Calculated properties

Crystal	Space group	Theory	Remark	Energy relative to the P63/m phase [meV atom⁻¹]
γ-Si3N4	Fd-3m	revPBE	doubtful: it includes the strain energy of another functional's geometry	163.4
γ-Ge3N4	Fd-3m	r2SCAN	doubtful: it includes the strain energy of another functional's geometry	99.92